First-principles data

- UPt2Ge2 (P4/nmm): LDA (remark: doubtful: it includes the strain energy of another functional's geometry) E_form -0.4 eV/atom
- Al2SSe2 (Cc), -0.5% uniaxial strain along [001]: r²SCAN V/N 24 Å³ per atom
- TiSiO4 (Cmmm): rigid-ion Morse (force field) lowest optical phonon frequency at Γ (imaginary shown as negative) 38.52 cm-1
- BePbPSb (Cc): r²SCAN density of states N(E) averaged over approximately EF ± 0.2 eV 0.080 states/eV per atom, G_VRH 34.96 GPa, aggregate Young's modulus Y (VRH) 86.98 GPa, Poisson's ratio (Voigt–Reuss–Hill average) 0.244, polycrystalline longitudinal sound velocity 4.086 km s⁻¹, aggregate shear-wave velocity VS 2.378 km s⁻¹
- Mg4Rh2IrAu (R-3m): SevenNet-0 (machine-learned potential) second-order elastic constant C44 24.81 GPa, Poisson's ratio (Voigt–Reuss–Hill average) 0.391, polycrystalline longitudinal sound velocity 4.045 km s⁻¹, aggregate shear-wave velocity VS 1.713 km s⁻¹, elastic-constant Debye temperature TD 230.3 K
- SiSe2 (P-3m1), -3% uniaxial strain along [11-20], other dimensions held: HSE06+D3 computed band gap Eg 0.8 eV; vs experimental value: unstrained SiSe2 (phase not stated): band gap 2.4 eV
- SiSn (P63mc): GGA-PBEsol G_VRH 38.47 GPa, aggregate Young's modulus Y (VRH) 95.72 GPa, second-order elastic constant C11 119.8 GPa, second-order elastic constant C12 38.61 GPa, second-order elastic constant C13 26.75 GPa, second-order elastic constant C33 137.2 GPa
- Nb2CoAl3 (Cmmm): mBEEF net magnetization 0.3 Bohr magnetons per atom
- ordered Hf0.2Ti0.8W (P4/mmm): LDA E_form 0.1 eV/atom
- WO2 (I41/amd): r2SCAN+D3(BJ) crystallographic density Dx 11.12 g/cc, mean nearest-neighbor separation 1.984 Å, a-axis length 3.966 Å, c 8.193 Å, smallest separation between any tungsten atom and another atom 1.984 Å; vs experimental value: WO2 (P21/c): density 10.8 g/cm³
- InCrGaF6 (C2): AM05 maximum spin magnetic moment on a single atom 3.713 μB
- LaNiAs2 (P4/nmm), +2% biaxial strain in the (001) plane: PET-MAD-S 1.6 (machine-learned potential) V/N 21 Å³ per atom